Task: estimate the r2SCAN+rVV10 result for the reaction NH3(g) → NH2* + H* (dissociative adsorption; NH2 goes to the Al atom and H to the As atom) at two bonded surface atoms (bare Al and bare As) on AlAs(110) (clean surface) (simulation cell of area 1.36 nm²) (remark: charges from the smooth valence density).
Answer: TS Bader charge summed over the atoms from the gas -0.70 e and total Bader charge of the incoming gas-phase atoms with the products adsorbed -1.15 e

Q: What does r2SCAN+rVV10 give for the etch step CF3I(g) → CF2 (on 1 Al) + F (on 1 Al) + I (on 1 Al), where the CF2 is held only through its F, with no bond from its C to the surface (CF3I breaking its C-I bond) on bare AlN(10-10) (0.93 nm² cell) (remark: a far lower form of the product probably exists; charges from the smooth valence density)?
A: The summed Bader partial charge of the atoms supplied by the gas (after reaction, before product desorption) is -1.56 e.